Simulation summary

Calculations on the etch step (*O)2SiCl2 + HF(g) → (*O)SiCl2F + *OH (HF breaking the Si-O back bond; once the site has reacted with 1 HCl) on α-cristobalite SiO2(101) with 4.9 single silanols per nm² (1.63 nm² cell) with RPBE//r2SCAN+rVV10 (remark: r2SCAN+rVV10 missed its lab check on barriers) yield a reaction barrier measured from the adsorbed initial state of 1.72 eV, a transition-state energy minus the sum of the isolated reactant energies of 1.38 eV and a backward barrier of 1.10 eV.
Calculations on interstitial O in amorphous In-Ga oxide (In:Ga = 1:2) (at a site where it rests at charge 0 as a peroxide ion, with O bonded to Ga at 1.95 Å, In at 2.31 Å, In at 2.54 Å, and O bonded to In at 2.19 Å, In at 2.22 Å, In at 2.49 Å, Fermi level at the conduction band minimum, against ½O2) with HSE06 hybrid DFT (remark: a learned potential made the glass; not checked against measurements, and a related check on crystals missed; a single hole may be bound too weakly; one site in one model) yield a ΔEf (charge -1) of -0.40 eV.
With r2SCAN meta-GGA, we obtain for the 102 O atoms in In-Ga-Zn oxide (amorphous, 1:4:1 metal atomic ratio) (defect-free, quenched sample 2) (remark: not checked against measurements; a learned potential made the glass) a one-sigma scatter of initial-state 1s BE shifts among O atoms of 0.39 eV, a minimum minus mean O 1s binding energy in the initial-state approximation of -0.94 eV and a max. initial-state O 1s BE shift (vs. the mean of these O atoms) of 1.29 eV.
Calculations on atomic F adsorbed on Mo/N-terminated β-Mo2N(001) with rev-vdW-DF2 yield a minimum bond length from adsorbed-species fluorine to surface molybdenum of 1.92 angstrom.
Calculations on a free-standing (001) slab of monoclinic (P21/c) Hf0.5Zr0.5O2 with 3 cation layers (Hf and Zr in alternate planes, bare) with one-shot HSE06 on r2SCAN+rVV10 orbitals and geometries (remark: this method missed its lab check; it may have no barrier to the lower form; only metastable; the k-mesh can miss a band edge) yield an ionization energy from the bulk VBM at the surface with the higher vacuum level of 8.48 eV and an E_vac − E_VBM(bulk) on the side with the lower vacuum level of 8.19 eV.
Calculations on ion-pair production in the gas phase (e + HCO → CH⁺ + O⁻ + e) with CCSD(T)//ωB97X-D3(BJ) (remark: not checked against measurements) yield a thermochemical threshold Eth(0 K) of 17.37 eV.
With B2GP-PLYP-D3(BJ)//ωB97X-D3(BJ), we obtain for gaseous TeOF2 (name: difluorooxotellurium) an adiabatic electron affinity (AEA) of 2.06 eV.
With r2SCAN+rVV10, we obtain for perovskite SrTiO3 with 2 N for O and 1 O vacancy in 8 formula units (lowest arrangement found, stress-free, space group Pm) (remark: not checked against measurements) an average distance from Sr to its bonded neighbors of 2.748 angstrom, a smallest nearest-neighbor distance around Sr of 2.558 angstrom, an effective CN of Sr atoms of 11.2, a greatest distance of any Sr atom from its ideal site of 0.10 angstrom, an average distance from Ti to its bonded neighbors of 1.942 angstrom and a smallest nearest-neighbor distance around Ti of 1.779 angstrom.